First-principles data

| compound | space group | theory | mean bond length at the In site for 11-fold coordination [Å] |
|---|---|---|---|
| CaTi2InGa3 | Fmm2 | r2SCAN meta-GGA | 2.971 |